{"formula": "dissociation of adsorbed SiH3I into adsorbed SiH3 and an adsorbed I atom on Si-terminated IrSi(011) (axes b < a < c)", "xc": "optB88-vdW//rev-vdW-DF2", "remark": "not checked against measurements", "reaction energy with each species adsorbed separately [eV]": -1.50}
{"formula": "non-crystalline SiO2 with 4.1 surface OH groups per square nanometer", "case": "reaction C2F3O2* + H* → CF3COOH at a full inhibitor layer of CF3COOH (bound by CF3COOH + OH* → C2O2F3* + H2O; 3.4 per nm²), supercell area of 1.45 nm²", "xc": "HSE06-D3(BJ)//r2SCAN+rVV10", "remark": "r2SCAN+rVV10 missed its lab check on layers' densities and losses; one patch of a glass that a learned potential made; the adsorbed product is no minimum; the slab has a lower form", "energy of reaction to the adsorbed products [eV]": 0.80, "ΔE_des (gaseous product) [eV]": 0.59}
{"formula": "bare Ru(0001) surface", "case": "reaction [C6H13S]* + HfCl4 → Cl* + [C6H13S]HfCl3* at a full inhibitor layer of hexanethiol (bound by HexSH → C6H13S* + ½ H2; 5.7 per nm²), less one molecule per cell,, supercell area of 1.57 nm²", "xc": "r2SCAN+rVV10", "remark": "not checked against measurements", "ΔE, separated reactants → adsorbed products [eV]": -1.06, "E(separated products) − E(separated reactants) [eV]": 2.31}
{"formula": "reaction Pt(MeCp)(CH3)3* → Pt(MeCp)(CH2)(CH3)2* + H* on Si-terminated PtSi(011) (axes b < a < c)", "xc": "rev-vdW-DF2", "remark": "this method puts whole depositions too far uphill", "reaction energy with each species adsorbed separately [eV]": -1.84}
{"formula": "the reaction Al(CH3)2Cl* → Al(CH3)Cl* + CH3* on Al/Ir-terminated IrAl(110)", "xc": "optB88-vdW//rev-vdW-DF2", "remark": "this method puts whole depositions too far uphill", "reaction energy with each species adsorbed separately [eV]": -0.23}
{"formula": "*SiICH3 → *CH3 + *SiI on the Si-terminated (111) facet of C54-TiSi2", "xc": "r2SCAN+rVV10//rev-vdW-DF2", "remark": "not checked against measurements", "reaction energy with each species adsorbed separately [eV]": 0.42}
{"formula": "reaction hfac* → CHC(CF3)O* + CF3CO* on Rh(111)", "case": "hfac: hexafluoroacetylacetonate", "xc": "RPBE//rev-vdW-DF2", "remark": "not checked against measurements", "reaction energy with each species adsorbed separately [eV]": -0.26}
{"formula": "non-crystalline Al2O3 with 7.2 surface OH groups per square nanometer", "case": "reaction O-[C4H11Si]* + MoCl5 → O-MoCl4* + [C4H11Si]Cl at a full inhibitor layer of butylsilane (bound by SiH3(nBu) + H* → SiC4H11* + H2; 2.7 per nm²), supercell area of 1.11 nm²", "xc": "r2SCAN+rVV10", "remark": "not checked against measurements; one patch of a glass that a learned potential made; the slab has a lower form", "ΔE, separated reactants → adsorbed products [eV]": -0.94}